Calculated properties

Calculations on a C atom (bonded to H, 2 C and Ru, and to Hf of the surface) of intact adsorbed Ru(EtCp)2 on amorphous HfO2 with a surface fluorine density of 6.7 nm⁻² (adsorption density 0.84 nm⁻²) with r2SCAN ΔSCF on r2SCAN+rVV10 geometries (remark: its lab check passed, but had no case like this; one small patch, and a learned potential made the glass; the surface is metastable, as it has a lower form) yield a core-level C 1s binding energy (from the vacuum level of the adsorbate-free surface, calibrated to one measured line) of 290.15 eV.

With HSE06 ΔSCF on r2SCAN+rVV10 geometries, we obtain for a C atom (in a molecule with no bond to the surface; bonded to 2 H, N and C; one of 2 alike) of intact adsorbed HNEt2 on α-cristobalite SiO2 (101) with silanol number αOH = 4.9 nm⁻² (single silanols) (adsorption density 0.61 nm⁻²) (remark: its lab check passed, but had no case like this; at best metastable, as a reacted form is lower) a core-level C 1s binding energy (from the vacuum level of the adsorbate-free surface, calibrated to one measured line) of 291.46 eV.